Computed values

Calculations on Cs2ZrCl4Br2(001) surface (C2/m) (12.2 Å film) with HSEsol yield a calculated band gap of 4.50 eV.
Calculations on Hf2TiGa2(100) surface (P4/mbm) (3.5 Å film) with r2SCAN yield a work function of 4.11 eV.
Calculations on a neutral vanadium-on-tungsten antisite defect in V3W (P4/mmm) (32-atom cell) with PBEsol yield a density of states within about 0.4 eV of the Fermi level of 1.351 states/eV per atom.
With PBEsol+DMFT, we obtain for LiLa2FeO6 (R-3) (remark: not the ground state) a largest lasting moment of a d shell in the paramagnet of 2.843 μB and a largest instantaneous moment of a d shell of 3.110 μB.
With PBEsol, we obtain for the (110) surface of Y2IrNi (Fm-3m) (4.8 Å film) a calculated band gap of 0.00 eV.
With MS-PBEl, we obtain for a neutral Al vacancy in Hf4AlC2Se (P-6m2) (32-atom cell, from the pure elements) (remark: doubtful: it includes the strain energy of another functional's geometry) a defect formation energy of 2.97 eV.
Calculations on SrMg2Rh(11-20) surface (R3m) (11.5 Å film) with PBEsol yield a surface energy of 0.81 J/m2.
Calculations on Sc2Cr2CSi2 (C2/m) with SevenNet-0 (machine-learned potential) (remark: without LO-TO splitting) yield a top optical phonon of 926 cm-1.
Calculations on Ag8Sb (I4/mmm) with WC yield a calculated band gap of 0.00 eV.
Calculations on Y2IrSi2 (C2/m) with PET-OMAD-S (machine-learned potential) yield an energy of formation of -1.04 eV/atom.
Calculations on Pb2MgCdSn2Se6 (C2) with AM05+SOC (remark: doubtful: the gap is so narrow that the bands may be crossed or inverted) yield a calculated band gap of 0.08 eV.
With PBEsol, we obtain for a copper-on-magnesium substitution in chalcopyrite MgSiP2 (1 in 16) (remark: doubtful: the moment doesn't fit the electron count, so bands are partly filled on this k-mesh) a net spin moment of the cell of 0.750 μB and a largest spin moment on one atom of 0.156 μB.